Calculated properties

| Formula | Symmetry | Case | Method | Remark | Result |
|---|---|---|---|---|---|
| rutile SnO2 | - | substitutional gold impurity at the tin site, q = +1 | r2SCAN meta-GGA | - | on-site force constant of Au (softest direction) 37.6 eV/Å²; on-site force constant of Au (intermediate direction) 40.9 eV/Å²; on-site force constant of Au (stiffest direction) 52.1 eV/Å² |
| ScSi | Cmcm | (110) facet, outer planes as cut: Sc/Sc/Si/Si at depths of 0.0/1.0/2.1/2.7 Å, axes: 4.0 × 9.9 × 3.7 Å | r2SCAN+rVV10//rev-vdW-DF2 | not checked against measurements | work function 3.66 eV |
| gaseous SnMeF2⁺ | - | singlet, cation of: difluoro(methyl)tin | ωB97X-D3(BJ) | - | Sn-C distance 2.099 Å; Sn-F distance (center to ligand) 1.857 Å; C-Sn-F angle 127 degrees; F-Sn-F angle 106 degrees |
| gas-phase dissociative electron attachment e⁻ + BH2(OiPr) → BH(OiPr)⁻ + H | - | - | PBE0-D3(BJ)//ωB97X-D3(BJ) | not checked against measurements | thermochemical threshold energy at 0 K 4.26 eV |
| 4H-SiC | - | vacant silicon site paired with an interstitial hydrogen atom, 4H polytype, charge -1, spin 1, on the hexagonal site of Si, about C3v symmetry, nucleus: Si with 4 C at 1.88 to 1.89 Å, 4.65 Å from the atom with the most spin, mean of 3 alike | HSE06 hybrid DFT | the isotropic part lacks core polarization | principal ²⁹Si hyperfine value (smallest in size) -1.02 MHz; principal ²⁹Si hyperfine value (middle in size) -1.08 MHz; principal ²⁹Si hyperfine value (largest in size) -1.94 MHz |
| gas-phase dissociative electron attachment e⁻ + Ru(CO)3(NCMe) → Ru(CO)2(NCMe)⁻ + CO | - | NCMe: acetonitrile | r2SCAN-D4//ωB97X-D3(BJ) | not checked against measurements | thermochemical threshold energy at 0 K 0.78 eV |
| Ag solute at the bcc Mo Σ5 (001) twist grain boundary | - | most stable solute configuration, Γ = 1/0.99 atoms/nm² | r2SCAN meta-GGA | - | shortest Ag-Mo distance from the solute 2.58 Å; Bader charge of the Ag solute -0.66 e; Voronoi volume of the Ag solute 17.1 Å³ |
| aqueous-phase ligand substitution step [Sn(OH)6]²⁻ + H4SiO4 ⇄ [Sn(H3SiO4)(OH)5]²⁻ + H2O | - | ligand, in any protonation state: silicate | ωB97M-V/C-PCM//B3LYP-D4 with no outer waters | not checked against measurements, and ωB97M-V/SMD's mean absolute error on binding constants is 8.1 log units | log10 of the equilibrium constant at 25 °C 8.8 |
| splitting of surface-bound ZnCl into adsorbed zinc and chlorine atoms on Ir(111) | - | - | optB88-vdW//rev-vdW-DF2 | this method puts whole depositions too far uphill | reaction energy (each species adsorbed separately) 0.28 eV |
| reaction AlH2(iPr-amd)* → AlH2* + iPr-amd* on Al/Ni-terminated NiAl(110) | - | iPr-amd: N,N'-diisopropylacetamidinate | optB88-vdW//rev-vdW-DF2 | this method puts whole depositions too far uphill | reaction energy (each species adsorbed separately) 0.79 eV |
| single gas-phase pair of neutral Mn and Zn atoms | - | state: lowest found, energy reference: free atoms | scalar-relativistic PBE0 | not checked against measurements | interaction energy (0.25 Å apart) 8027.5 eV; interaction energy (0.3 Å apart) 5197.8 eV; interaction energy (0.35 Å apart) 3556.7 eV; interaction energy (0.4 Å apart) 2494.3 eV; interaction energy (0.45 Å apart) 1714.3 eV; interaction energy (0.5 Å apart) 1202.6 eV |
| gas-phase dissociative ionization e⁻ + HfCl3(NMe2) → HfCl3 + NMe2⁺ + 2 e⁻ | - | - | r2SCAN-D4//ωB97X-D3(BJ) | not checked against measurements; a ground state's spin is unsure; the ion is taken intact, though it has a lower isomer | thermochemical threshold energy at 0 K 12.63 eV |
| NbSi2 | P6_222 | unsupported 0.22-nm-thick nanosheet with (0001) faces, made, 1 ML, T = 300 K, I ∥ [10-10] | PBEsol on rescaled r2SCAN geometries | not checked against measurements; another spin state competes | ballistic conductance per width (Fermi level shifted by -0.2 eV) 5.02 G₀/nm; ballistic conductance per width (Fermi level shifted by -0.1 eV) 5.77 G₀/nm; ballistic conductance per width (Fermi level shifted by +0.1 eV) 4.90 G₀/nm; ballistic conductance per width (Fermi level shifted by +0.2 eV) 4.32 G₀/nm |
| bare TiN(100) | - | Cl atom (bonded to Hf, and to Ti of the surface; one of 4 alike) of intact adsorbed HfCl4, coverage 0.86 per nm² | PBEsol ΔSCF on r2SCAN+rVV10 geometries | its lab check passed, but had no case like this | core-level Cl 2p3/2 binding energy (from the Fermi level, calibrated to one measured line) 199.58 eV |
| Al3Y | P63/mmc | - | RPBE + defect scattering theory | not checked against measurements | residual resistivity per at.% of excess Al (dilute limit, with Al on Y's site as the compensating defect) 28.5 μΩ cm |
| anatase TiO2 | I4_1/amd | substitutional nitrogen impurity at the oxygen site paired with an interstitial hydrogen atom, charge +1, spin 1/2, about Cs symmetry, nucleus: N with 1 H at 1.03 Å and 3 Ti at 2.07 to 2.47 Å, part of the defect and with the most spin | PBEsol on HSE06 geometries | this charge is never the stable one | isotropic ¹⁴N hyperfine coupling a 17.3 MHz; axial ¹⁴N hyperfine coupling b (A∥ = a + 2b) 33.1 MHz; quadrupole coupling eQVzz/h of ¹⁴N 4.49 MHz; net spin on the atom (in its Voronoi cell) 0.672 electrons |
| one Au atom on free-standing nanoporous graphene with a F-terminated one-ring pore (6 C atoms removed, 6 rim atoms each bonded to one F) | - | TS for passing through the sheet | r2SCAN+rVV10 | - | distance from the sheet's mid-plane 0.12 Å; Bader charge of Au 0.28 e; Hirshfeld moment of Au 0.04 μB; net spin moment 1 μB; shortest Au-C distance 1.97 Å; deformation energy of the sheet 3.84 eV |
| ScBr3 + Si2H6 → Sc(SiH3)Br2 + SiH3Br (silylation, gas phase) | - | - | PW6B95-D3(BJ)//ωB97X-D3(BJ) | not checked against measurements; the saddle lies below the separated products | activation enthalpy at 298 K (from separated reactants, singlet path) 83.4 kJ/mol |
| CuAl2 | I4/mcm | free-standing 1.35 nm diameter [001] nanowire, 48 atoms per repeat, as Al32Cu16 | PBEsol on rescaled r2SCAN geometries | partly reconstructed from the ideal cut | density of states at the Fermi level 0.352 states/(eV atom) |
| interstitial hydrogen in amorphous InGaZnO4 quenched at 270 K/ps | - | 168-atom model no. 2, E_F = E_CBM, chemical potential from ½H2 | r2SCAN meta-GGA | a learned potential made the glass; the activation energy is too high, to judge by measurements | lowest formation energy plus long-range migration barrier (charge +1) 0.16 eV |
| aqueous reaction SiF3-N(SiH3)2 + HF + H3O⁺ (Si–N cleavage, silicon nitride cluster model) | - | 1 M pre-complexed etchant, +3 explicit H2O, associative route, alternative to the lowest route found | DLPNO-CCSD(T)/CBS//B3LYP-D4 plus ωB97M-V/SMD solvation | this method missed its lab check; ωB97M-V's Si-N barriers are far below those from measured etch rates | Gibbs energy barrier at 25 °C (largest rise from the reactants or any minimum reached first) 53.8 kJ/mol |
| (Sr, Zr)-codoped w-AlN with Sr on 25% and Zr on 25% of cation sites | - | unstressed, disorder represented by a single Al24Sr12Zr12N48 quasirandom cell | r2SCAN+rVV10 | not checked against measurements | lattice constant a 3.469 Å; lattice constant c 5.248 Å |
| asymmetric 93° grain boundary (-1 -1 0)/(4 0 1) in C49 ZrSi2 | - | - | r2SCAN meta-GGA | not checked against measurements | grain boundary energy 1.29 J/m² |
| aqueous cleavage of the Si-O bond of Si(OSi(OH)3)2F-OSi(OH)3 (a cluster model of SiO2) by HF2⁻ | - | extra explicit waters: 3, etchant: 1 M, mechanism: associative | ωB97M-V/SMD//B3LYP-D4 | this method missed its lab check; the change with temperature is unreliable | Gibbs energy barrier at 80 °C (largest rise from the reactants or any minimum reached first) 53.6 kJ/mol; log10 of the Eyring rate per bond in s⁻¹ (80 °C, 1 mol/L of etchant) 4.9 |